Computed values

At the SOGGA level, Ga2Cd2AuAgTe6 (P1, No. 1) shows a computed band gap of 0.00 eV.
According to r2SCAN+D3(BJ), Te2Se (R3m) (at 1 GPa) has a change in volume of -3.318 %.
At the HSE03 level, ZnPb3STe2Se (Pm, No. 6) (-1.2% [001] uniaxial strain) shows a computed band gap of 1.06 eV.
According to PBEsol+U+SOC, InGd2 (P63/mmc, No. 194) has a density of states within about 0.4 eV of the Fermi level of 0.964 states/eV per atom, a largest spin moment on one atom of 7.100 μB and a largest orbital moment on one atom, in size of 0.015 μB.